Calculated properties

[TASK] Cs2Hg3I8 (Cm), neutral I vacancy (site 2 of 5), 26-atom cell: total magnetic moment per cell = 1.002 Bohr magnetons, highest spin magnetic moment among all atomic sites = 0.289 Bohr magnetons
[r2SCAN] Zn6SSe5 (Pmm2), Te substituting for Se (site 2 of 3), 1 in 10: unit cell dimension a = 4.000 Å, lattice constant b = 12.02 Å, length of lattice vector c = 5.648 Å, average nearest-neighbor distance at the 4-coordinate dopant site = 2.593 Å, change in average atomic volume = 2.024 %
[r2SCAN] Cu3NiPt2(100) slab (C2/m), t_film = 3.9 Å: density of states N(E) averaged over approximately E_F ± 0.2 eV = 0.896 states/eV per atom
[mTASK] BiSb3P4S4 (P1): reciprocal of the direction-averaged inverse hole effective mass = 0.487 m₀
[PBEsol] tungsten hemicarbide (P-31m), Mg_W, substitution level 1/18: density of states N(E) averaged over approximately E_F ± 0.4 eV = 0.478 states/eV per atom
[AM05] SnNi2Sb (P-6m2), neutral v_Sb, 32-atom cell, chemical potentials of the pure elements (remark: doubtful: it includes the strain energy of another functional's geometry): energy of formation = 3.20 eV
[LDA] AlAuS2(110) slab (P2/c), t_film = 12.6 Å: electron affinity (EA) = 4.89 eV
[r2SCAN] NiMg2O4 (Cmmm): formation energy = -2.20 eV per atom
[HSE06] MgSc2Hf (R-3m), (10-10) surface, 3.7 Å film: computed energy gap = 0.00 eV
[PBEsol+SOC] MnPdTe2 (R3m), sheet, 1 layer (remark: doubtful): WF = 4.77 eV
[PET-OMat-S (machine-learned potential)] Ni6VSi (P4/mmm), neutral Va_V, 32-atom cell, chemical potentials of the pure elements: energy of formation = 1.89 eV
[r2SCAN] Ag3CuO4 (Fmmm): formation energy = -0.31 eV per atom
[PET-OMAD-S (machine-learned potential)] GaNiPdSc (F-43m), Ti_Sc, substitution level 1/8: substitution energy E_sub = 0.40 eV
[PBEsol] Zr5NbPt2 (P-4m2) (remark: doubtful): mixing enthalpy with respect to Pm-3n Nb3Pt and Pm-3n Zr3Pt = -0.843 meV/atom
[PBEsol] Bi2Ni2HfMg (Fdd2), neutral Hf_i, 24 atoms/cell (remark: doubtful): total magnetic moment per cell = 0.233 Bohr magnetons, highest spin magnetic moment among all atomic sites = 0.072 Bohr magnetons
[PBEsol] ZrNbCu2Si4 (P4mm), neutral Cu vacancy, 32-atom cell, from the pure elements: energy of formation = 1.31 eV
[PBEsol+SOC] Pd5YTe (P4/mmm): density of states N(E) averaged over approximately E_F ± 0.4 eV = 0.360 states/eV per atom
[PBEsol] Ga2Al5N7 (Imm2): K_0 = 197 GPa
[HSE06+SOC] Mo2NbSe6, freestanding sheet: computed largest gap near E_F = 0.775 eV, computed energy gap between occupied and unoccupied states = 0.514 eV, highest spin magnetic moment among all atomic sites = 0.492 Bohr magnetons, largest orbital moment magnitude on any atom = 0.016 Bohr magnetons
[PBEsol] Mg4HgSeTe4 (Cm): volume = 32.1 Å³/atom
[r2SCAN+rVV10] MnZrGe2(100) slab (P4/nmm), t_film = 11.2 Å (remark: doubtful): spin polarization near the Fermi level = -2.12 %
[r2SCAN] Fe3GaBa8Se4 (Cm): density of states N(E) averaged over approximately E_F ± 0.4 eV = 0.579 states/eV per atom, spin polarization near the Fermi level = -16.60 %, highest spin magnetic moment among all atomic sites = 2.900 Bohr magnetons, mixing enthalpy with respect to Cmcm Ba2GaSe and Cmcm Ba2FeSe = -15.75 meV/atom
[HSE06] Sc4Pb3O9 (R-3m): volume = 14.0 Å³/atom
[r2SCAN] Al2B6N5P3 (P3m1), S_P (site 1 of 3), 16.7% S substitution: unit cell dimension a = 2.952 Å, average nearest-neighbor distance at the 4-coordinate dopant site = 1.900 Å, change in average atomic volume = -0.353 %
[r2SCAN] PdFeCl4 (I-4), neutral Fe-on-Pd antisite, 24-atom cell: average nearest-neighbor outward relaxation at the defect site = -0.027 Å, max. displacement of host atoms = 0.131 Å
[r2SCAN] Al2BPAs2 (P3m1): reciprocal of the direction-averaged inverse hole effective mass = 0.265 m₀, shear modulus (VRH average) = 51.18 GPa, E_Hill = 128.6 GPa, elastic tensor component C11 = 146.2 GPa, elastic tensor component C12 = 52.71 GPa
[PBEsol+D3] Bi2Ba5O2(010) slab (C2/m), t_film = 8.3 Å: computed energy gap = 0.22 eV
[HSE06] PdCs2H4(100) slab (P4_2/mnm), t_film = 6.1 Å: distance between the top and bottom atomic planes of the slab = 4.872 Å, minimum interatomic distance = 1.633 Å
[r2SCAN] PdNbSi(10-10) slab (P-62m), t_film = 9.2 Å: WF = 4.35 eV
[rVV10] Rh2UGe2(100) slab (P4/nmm), t_film = 4.1 Å (remark: not the ground state; doubtful: it includes the strain energy of another functional's geometry): specific surface energy = 1.31 J/m^2
[WC] InNi2Zr2(100) slab (Cmmm), t_film = 7.8 Å (remark: doubtful: it includes the strain energy of another functional's geometry): specific surface energy = 2.12 J/m^2
[PBEsol] SnZr3Te8 (P6_3mc), neutral Sn_Te (site 4 of 4), 24 atoms/cell: average nearest-neighbor outward relaxation at the defect site = -0.124 Å, max. displacement of host atoms = 0.894 Å